P_Si–H complex near the Si(001)/HfO₂ interface, 3.1 Å into the silicon from its upper (001) interface with HfO₂ (interface 1); TASK (remark: one site in one model; shallow levels aren't counted; its depth differs with its charge); Fermi-level-independent charge state within the band gap of Si: 2 e
a Si dangling bond (backed by three O) with added SH near the interface of nitrided SiO2 on Si(001), 5.9 Å into the amorphous SiO2 from interface 1; HSE06 (remark: one site in one model; shallow levels aren't counted; a lower structure may be missing); Fermi-level-independent charge state within the band gap of Si: 0.00 e
V_O with NH added near the Al₂O₃/Si(001) interface, in amorphous Al₂O₃, 0.2 Å from interface 1, where the upper (001) face of Si meets Al₂O₃; TASK (remark: one site in one model; shallow levels aren't counted); Fermi-level-independent charge state within the band gap of Si: 0.00 e
silicon monovacancy near the interface of HfSiO₄ with the (001) face of silicon, in Si, 3.1 Å from interface 1 (upper Si(001) face in contact with HfSiO₄), site coordinated by 4 Si; HSE06 (remark: one site in one model; shallow levels aren't counted; includes a wider rearrangement of the stack; the defect moves or rebonds away from this site); Fermi-level-independent charge state within the band gap of Si: 0.00 e
a regular Si-Si bond near the interface of Si4O5N2 on Si(001), 0.1 Å into the amorphous Si4O5N2 from interface 2; r²SCAN (remark: one site in one model; shallow levels aren't counted; a lower state of another sort isn't counted); Fermi-level-independent charge state within the band gap of Si: 0.00 e
Si on Hf's site near the interface of Hf0.5Zr0.5O2/SiO2 on Si(001), 0.9 Å from interface 2 (first SiO₂/Hf₀.₅Zr₀.₅O₂ interface), on the a-Hf₀.₅Zr₀.₅O₂ side, 6 O in the site's coordination shell; HISS (remark: one site in one model; shallow levels aren't counted); Fermi-level-independent charge state within the band gap of Si: 0.00 e
oxygen–nitrogen-vacancy complex in the vicinity of the Si(001)–Si₃N₄ interface, distance from interface 1 into the amorphous Si₃N₄: 0.3 Å; HISS (remark: one site in one model; shallow levels aren't counted; the defect moves or rebonds away from this site; includes a wider rearrangement of the stack; its depth differs with its charge); Fermi-level-independent charge state within the band gap of Si: 1 e
near-interface H interstitial in Si₂N₂O/Si(001), 0.4 Å inside a-Si₂N₂O from interface 2, N coordination number 1 (q = +1) and 1 (q = -1); HISS (remark: one site in one model; shallow levels aren't counted); Fermi-level-independent charge state within the band gap of Si: 1 e